First-principles data

With r²SCAN with HSE06 band edges, we obtain for the Vac_{S} defect in AGGS [I-4] a spectral width of the emission at room temperature (e⁻ capture, initial q = +2) of 0.44 eV. With r²SCAN with HSE06 band edges, we obtain for Cr on Ga's site in BiGaTeO6 [P312] (remark: further charges may be stable) a spectral width of the emission at room temperature (e⁻ capture, initial q = +1) of 0.65 eV. With r²SCAN with HSE06 band edges, we obtain for N on S's site in AgGaSiS4 [I-4] (remark: further charges may be stable) a spectral width of the emission at room temperature (e⁻ capture, initial q = 0) of 0.40 eV. Calculations on the N_{O} defect in pseudowollastonite-type barium germanate [C2/c] (site 8f at 0.11 0.31 0.75) with r²SCAN with HSE06 band edges (remark: further charges may be stable) yield a spectral width of the emission at room temperature (e⁻ capture, initial q = 0) of 0.67 eV.